Within rev-vdW-DF2//r²SCAN+rVV10, the ligand transfer F* + HBr → Br* + HF, which hands Br to a top Hf atom (originally bonded to 6 F) on HfF4(100) (1.52 nm² cell) (remark: not checked against measurements) is found to have a relative energy of the most stable bound configuration found, referenced to the separated reactants of -0.52 eV and a reaction energy from the most stable bound state found to the separated products of 0.80 eV.
Within RPBE//r²SCAN+rVV10, the ligand transfer F* + HI → I* + HF, which hands I to a top Al atom (originally bonded to 5 F) on α-AlF3(11-20) (1.39 nm² cell) (remark: not checked against measurements) is found to have a relative energy of the most stable bound configuration found, referenced to the separated reactants of -0.19 eV and a reaction energy from the most stable bound state found to the separated products of 0.76 eV.